{"compound": "α-In₂Se₃-type monolayer Ga₂S₂Se (S-Ga-Se-Ga-S, bottom to top)", "system": "lowest form kept from a search in a 1×2 cell, on the polar form's lattice, space group Pm", "method": "r2SCAN+rVV10", "remark": "not checked against measurements; only roughly relaxed, and may have returned to the polar or another known form", "energy relative to the polar form [meV per 5-atom cell]": 51.00, "magnitude of the electrostatic potential step across it [V]": 1.09, "thickness between its outer atomic planes [Å]": 6.95}
{"compound": "an α-In2Se3-type monolayer of AlInTe3 (Te-Al-Te-In-Te from the bottom)", "system": "the polar form is the one with its fourfold metal below, in a form with the polarity reversed, on its own relaxed lattice", "method": "r2SCAN+rVV10", "remark": "not checked against measurements", "energy relative to the polar form [meV per 5-atom cell]": 55.32}